First-principles data

HISS run on monoclinic HfO₂, Cuᵢ, net spin 0 μB at charge +1 and 1 μB at charge 0 (remark: one charge is never the lowest (negative U); from an extrapolated curve; such values missed their lab check) finished: relaxation energy in charge state 0, from the equilibrium geometry of charge state +1 = 1.11 eV, electron–phonon coupling strength (Huang–Rhys factor) in charge state 0, from the geometry of charge state +1 = 32
HISS run on wurtzite GaN, V_Ga-As_N pair, net spin 0 μB at charge -1 and 1 μB at charge -2 (remark: the same atoms are lower as another defect; a lower electronic state was found; one charge is never the lowest (negative U); such values missed their lab check) finished: relaxation energy in charge state -1, from the equilibrium geometry of charge state -2 = 0.73 eV, electron–phonon coupling strength (Huang–Rhys factor) in charge state -1, from the geometry of charge state -2 = 20, effective phonon frequency ħΩ for charge state -1 in the -1/-2 configuration coordinate diagram = 31 meV, relaxation energy in charge state -2, from the equilibrium geometry of charge state -1 = 1.17 eV, electron–phonon coupling strength (Huang–Rhys factor) in charge state -2, from the geometry of charge state -1 = 43, effective phonon frequency ħΩ for charge state -2 in the -1/-2 configuration coordinate diagram = 25 meV